Calculated properties

Q: What does r2SCAN+rVV10 give for Lu-doped wurtzite Al0.67Sc0.33N with Lu on 8.33% of cation sites (stress-free, one quasi-random Al28Sc16Lu4N48 cell, single domain) (remark: not checked against measurements)?
A: The stiffness coefficient C11 is 287 GPa, the stiffness coefficient C12 is 150 GPa, the stiffness coefficient C13 is 135 GPa, the stiffness coefficient C33 is 189 GPa and the stiffness coefficient C44 is 100 GPa.

Q: What does LDA give for yttrium-doped HfO2 in the polar Pca2_1 phase, Y on 12.5% of cation sites with compensating V_O on 3.12% of O sites ((111) film at +2% biaxial strain, one quasi-random Hf28Y4O62 cell, single domain, axis 1 the long one and 3 along the polarization as counted from fluorite) (remark: not checked against measurements; the polar phase is strongly distorted)?
A: The stiffness coefficient C11 is 321 GPa, the stiffness coefficient C22 is 384 GPa, the stiffness coefficient C33 is 387 GPa, the stiffness coefficient C23 is 130 GPa, the stiffness coefficient C13 is 105 GPa and the stiffness coefficient C12 is 132 GPa.

Q: What does LDA give for wurtzite AlN co-doped with Mg (8.33% of cation sites) and Zr (8.33% of cation sites) ((0001) film at -3% biaxial strain, one quasi-random Al40Mg4Zr4N48 cell, single domain) (remark: not checked against measurements)?
A: The stiffness coefficient C11 is 385 GPa, the stiffness coefficient C12 is 181 GPa, the stiffness coefficient C13 is 128 GPa, the stiffness coefficient C33 is 373 GPa and the stiffness coefficient C44 is 83 GPa.

Q: What does HSE06 give for wurtzite Al0.67Sc0.33N with compensating vacancies on 2.08% of the cation sites and compensating vacancies on 2.08% of the N sites (stress-free, one quasi-random Al31Sc16N47 cell, single domain)?
A: The stiffness coefficient C11 is 291 GPa, the stiffness coefficient C12 is 143 GPa, the stiffness coefficient C13 is 124 GPa, the stiffness coefficient C33 is 180 GPa and the stiffness coefficient C44 is 98 GPa.

Q: What does PBEsol give for polar orthorhombic HfO2 (space group 29) with a cation-site Ce fraction of 6.25% ((111) film at -3% biaxial strain, one quasi-random Hf30Ce2O64 cell, single domain, axis 1 the long one and 3 along the polarization as counted from fluorite) (remark: not checked against measurements)?
A: The stiffness coefficient C11 is 433 GPa, the stiffness coefficient C22 is 412 GPa, the stiffness coefficient C33 is 390 GPa, the stiffness coefficient C23 is 149 GPa, the stiffness coefficient C13 is 152 GPa and the stiffness coefficient C12 is 189 GPa.

Task: estimate the PBEsol result for polar orthorhombic (Pca21) Hf0.5Zr0.5O2 with La on 6.25% of the cation sites, Si on 3.12% of the cation sites and compensating vacancies on 1.56% of the O sites (stress-free, one quasi-random Zr15Hf14La2SiO63 cell, single domain, axis 1 the long one and 3 along the polarization as counted from fluorite) (remark: not checked against measurements).
Answer: stiffness coefficient C11 320 GPa, stiffness coefficient C22 337 GPa, stiffness coefficient C33 334 GPa, stiffness coefficient C23 124 GPa, stiffness coefficient C13 114 GPa and stiffness coefficient C12 127 GPa

Task: estimate the HSE06 result for Pca2₁ ZrO2 with Al on 3.12% and Ta on 3.12% of the cation sites (stress-free, one quasi-random Zr30AlTaO64 cell, single domain, axis 1 the long one and 3 along the polarization as counted from fluorite) (remark: not checked against measurements).
Answer: stiffness coefficient C11 316 GPa, stiffness coefficient C22 395 GPa, stiffness coefficient C33 396 GPa, stiffness coefficient C23 129 GPa, stiffness coefficient C13 88 GPa and stiffness coefficient C12 119 GPa

Q: What does PBEsol give for magnesium-doped Hf0.5Zr0.5O2 in the polar Pca2_1 phase, Mg on 3.12% of cation sites with compensating V_O on 1.56% of O sites ((001) film at -3% biaxial strain, one quasi-random Zr16Hf15MgO63 cell, single domain, axis 1 the long one and 3 along the polarization as counted from fluorite) (remark: not checked against measurements)?
A: The stiffness coefficient C11 is 443 GPa, the stiffness coefficient C22 is 381 GPa, the stiffness coefficient C33 is 419 GPa, the stiffness coefficient C23 is 161 GPa, the stiffness coefficient C13 is 146 GPa and the stiffness coefficient C12 is 215 GPa.

Task: estimate the LDA result for polar orthorhombic (Pca21) ZrO2 with Al on 6.25% of the cation sites, Gd on 6.25% of the cation sites and compensating vacancies on 3.12% of the O sites (stress-free, one quasi-random Zr28Al2Gd2O62 cell, single domain, axis 1 the long one and 3 along the polarization as counted from fluorite) (remark: not checked against measurements; a more distorted form of the stress-free polar phase is lower).
Answer: stiffness coefficient C11 324 GPa, stiffness coefficient C22 366 GPa, stiffness coefficient C33 334 GPa, stiffness coefficient C23 127 GPa, stiffness coefficient C13 116 GPa and stiffness coefficient C12 148 GPa

Q: What does r2SCAN+rVV10 give for wurtzite AlN co-doped with Li (12.5% of cation sites) and P (12.5% of cation sites) (stress-free, one quasi-random Al36Li6P6N48 cell, single domain) (remark: not checked against measurements)?
A: The stiffness coefficient C11 is 327 GPa, the stiffness coefficient C12 is 113 GPa, the stiffness coefficient C13 is 100 GPa, the stiffness coefficient C33 is 270 GPa and the stiffness coefficient C44 is 101 GPa.

Q: What does HSE06 give for wurtzite Al0.75Sc0.25N co-doped with Zn (4.17% of cation sites) and Zr (4.17% of cation sites) (stress-free, one quasi-random Al32Sc12Zr2Zn2N48 cell, single domain) (remark: not checked against measurements)?
A: The stiffness coefficient C11 is 316 GPa, the stiffness coefficient C12 is 146 GPa, the stiffness coefficient C13 is 131 GPa, the stiffness coefficient C33 is 228 GPa and the stiffness coefficient C44 is 100 GPa.

Q: What does r2SCAN+rVV10 give for charge-compensated La/Gd co-doped polar orthorhombic HfO2 (Pca2_1) with La on 3.12% and Gd on 3.12% of cation sites and vacancies on 1.56% of O sites (stress-free, one quasi-random Hf30LaGdO63 cell, single domain, axis 1 the long one and 3 along the polarization as counted from fluorite) (remark: not checked against measurements)?
A: The stiffness coefficient C11 is 386 GPa, the stiffness coefficient C22 is 380 GPa, the stiffness coefficient C33 is 378 GPa, the stiffness coefficient C23 is 123 GPa, the stiffness coefficient C13 is 115 GPa and the stiffness coefficient C12 is 148 GPa.

Task: estimate the LDA result for beryllium-doped ZrO2 in the polar Pca2_1 phase, Be on 3.12% of cation sites with compensating V_O on 1.56% of O sites ((111) film at -2% biaxial strain, one quasi-random Zr31BeO63 cell, single domain, axis 1 the long one and 3 along the polarization as counted from fluorite) (remark: not checked against measurements).
Answer: stiffness coefficient C11 406 GPa, stiffness coefficient C22 379 GPa, stiffness coefficient C33 327 GPa, stiffness coefficient C23 127 GPa, stiffness coefficient C13 141 GPa and stiffness coefficient C12 183 GPa

Task: estimate the r2SCAN+rVV10 result for wurtzite Ga0.75Sc0.25N with Lu on 16.7% of the cation sites (stress-free, one quasi-random Ga28Sc12Lu8N48 cell, single domain) (remark: not checked against measurements).
Answer: stiffness coefficient C11 259 GPa, stiffness coefficient C12 141 GPa, stiffness coefficient C13 125 GPa, stiffness coefficient C33 186 GPa and stiffness coefficient C44 76 GPa

Task: estimate the r2SCAN result for Pca2₁ HfO2 with Lu on 3.12% and Nb on 3.12% of the cation sites (stress-free, one quasi-random Hf30LuNbO64 cell, single domain, axis 1 the long one and 3 along the polarization as counted from fluorite) (remark: not checked against measurements).
Answer: stiffness coefficient C11 376 GPa, stiffness coefficient C22 411 GPa, stiffness coefficient C33 404 GPa, stiffness coefficient C23 132 GPa, stiffness coefficient C13 107 GPa and stiffness coefficient C12 143 GPa

Q: What does HSE06 give for Er-doped wurtzite AlN with Er on 16.7% of cation sites (stress-free, one quasi-random Al40Er8N48 cell, single domain) (remark: not checked against measurements)?
A: The stiffness coefficient C11 is 323 GPa, the stiffness coefficient C12 is 139 GPa, the stiffness coefficient C13 is 120 GPa, the stiffness coefficient C33 is 289 GPa and the stiffness coefficient C44 is 99 GPa.